Simulation summary

Calculations on an O vacancy holding one H (charge 0; as H on metal; the missing O was bonded to 2 In and 1 Ga; nearest metals Ga at 1.7 Å, In at 2.0 Å, In at 2.4 Å, Ga at 3.3 Å and Zn at 3.4 Å) in amorphous InGaZnO4 generated with a cooling rate of 3 K/ps with r2SCAN (remark: not checked against measurements; a learned potential made the glass; it may ionize in a larger cell; this form is never the stable one in HSE06) yield a standard deviation σ of the entire In, Ga and H hyperfine pattern in ESR of 100.1 mT, an overall ESR hyperfine broadening from In, Ga and H nuclei (standard deviation σ, single dominant nucleus excluded) of 60.5 mT and a spin participation ratio (as a fraction of a cell of about 170 atoms) of 0.044.